Simulation summary

Crystal & Space group & Functional & E_form [eV/atom] \\
\hline
AlPtIrSi3 & R3m & r2SCAN & -0.7 \\
half-Heusler FeVSb & - & r2SCAN+rVV10 & -0.1 \\
Sn7Ga16NiO40 & Pmm2 & r2SCANh & -1.9 \\
KTlLa2Se4 & P2/m & r2SCAN+rVV10 & -1.9 \\
Be3Zn4Ge3O12S & P-43n & r2SCAN & -2.0 \\
AlCdLiTe3 & C2221 & r2SCAN+rVV10 & -0.7 \\
Ta3Nb2S2 & I4/mmm & PBEsol & -0.6 \\
W8Ca7TlO32 & P-4 & r2SCAN+U+rVV10 & -2.7 \\
MgCu2Si2 & I4/mmm & PBEsol & -0.1 \\
GdO & P3m1 & r2SCAN+rVV10 & -3.1 \\
La4Pd3Cu & Pmm2 & r2SCAN & -0.7 \\
YCa5Ge3 & Imm2 & PBEsol & -0.6 \\
Al6Ga6Au5Si & Cm & r2SCAN & -0.3 \\
KSr4GaAs2Te3 & P21/c & r2SCAN+rVV10 & -1.4 \\
Ag16Hg7PdGe8S32 & P1 & r2SCANh & -0.3 \\
Mn2GeO6 & Pmma & r2SCAN & -1.9 \\
ReLaBa2O6 & P-1 & r2SCAN & -2.8 \\
Ba2MgPt2Cu & P-4m2 & PBEsol & -0.5 \\
Sb2TeSe2 & P-3c1 & r2SCAN+D4 & -0.2 \\
TiScBiO6 & I4 & r2SCAN & -2.4 \\
Hg2Rh4Mg5 & R-3m & r2SCAN & -0.4 \\
Ti5HfMg3O3N6 & C2/m & r2SCAN & -2.2 \\
TiTl4O4 & I-4 & r2SCAN+rVV10 & -1.5 \\
Ti5N4 & P-1 & r2SCAN & -1.8 \\